Simulation summary

gas-phase dissociative electron attachment e⁻ + MoCl4(thf)2 → MoCl3(thf)2 + Cl⁻, thf: tetrahydrofuran | r²SCAN-D4//ωB97X-D3(BJ) (remark: not checked against measurements) | reaction threshold energy from thermochemistry at 0 K -0.39 eV
monoclinic hafnium oxide (P2₁/c), O-site F next to Hf-site Sc, charge +1, spin 1/2, on the O site with 3 Hf at a mean 2.08 Å, about C1 symmetry, nucleus: O with 1 Sc at 2.16 Å and 2 Hf at 2.17 to 2.23 Å, with the most spin | PBEsol on HSE06 geometries | isotropic part of the ¹⁷O hyperfine tensor -16.4 MHz | anisotropic part b of the ¹⁷O hyperfine interaction (A∥ = a_iso + 2b) -67.1 MHz | ¹⁷O quadrupole coupling constant -7.41 MHz | Voronoi spin population of the atom 0.466 electrons
amorphous Ga-Zn oxide (Ga:Zn = 5:1), O atom (neighbours Ga at 1.85 Å (which has 5 O), Ga at 1.87 Å (4 O), Ga at 2.06 Å (5 O)), defect-free, quenched sample 4, 1 eV broadening, energy scale calibrated to ZnO's measured peak | LAK with a full core hole on r²SCAN geometries (remark: such values missed their lab check; a learned potential made the glass) | O K-edge XANES onset energy at σ = 0.25 Mb 532.46 eV | center of mass of the O K-edge XAS spectrum between 528 and 548 eV 538.89 eV | oxygen K-edge absorption peak energy (1st of 3 peaks) 534.2 eV | O K-edge XAS peak position (peak 2 of 3) 538.4 eV | position of the 3rd of 3 oxygen K-edge X-ray absorption peaks 543.8 eV
gas-phase metathesis reaction Pt(C5H7O2)2 + SiH₂I₂ ⟶ Pt(C5H7O2)I + SiH₂IOC(CH₃)(CHC(CH₃)(O)), acac: acetylacetonate | ωB97M-V//ωB97X-D3(BJ) (remark: not checked against measurements; a lower saddle may exist) | H(TS) − H(separated reactants) at 298 K on the singlet (S = 0) surface 106.5 kJ mol⁻¹